Simulation summary

crystal & space group & method & remark & magnetic moment [Bohr magnetons per atom] \\
\hline
Rb$_2$TlScF$_6$ & F$\bar{4}$3m & r²SCAN0 & - & 0.00 \\
YMoN$_3$ & Pnma & r2SCAN & - & 0.00 \\
Cu2InAlS4 & I-4 & HSE06 & - & 0.00 \\
Sr(N3)2 & C2/c & r2SCAN & - & 0.00 \\
Li$_3$CuS$_2$ & Ibam & PBE & - & 0.00 \\
LiAlH$_4$ & P3$_1$21 & r2SCAN & - & 0.00 \\
RhTeI & R3m & r²SCAN+rVV10 & - & 0.00 \\
NiCrVO$_7$ & P1 & r²SCAN+U & the magnetic order is undecided & 0.10 \\